Simulation summary

Task: estimate the HSE06//r2SCAN+rVV10 result for Ge(110) with top-site H termination (one H per top Ge atom) and 4.4 Cl per nm² substituted for H (1.36 nm² cell) (remark: r2SCAN+rVV10 missed its lab check on level shifts).
Answer: vacuum level shift relative to the unmodified surface, referenced to the electrostatic potential deep in the slab 1.20 eV